DFT results

initially clean rutile SnO2(110) with 0.8 adsorbed HBr molecules per nm² (1.29 nm² cell) was studied in r2SCAN+rVV10 (remark: sensitive to the slab's thickness), where its q_Br from Bader charge analysis, averaged over added Br with 1 Sn in the first coordination shell equals -0.53 e and its d_Br-Sn (avg.), added Br bound to 1 Sn equals 2.548 Å.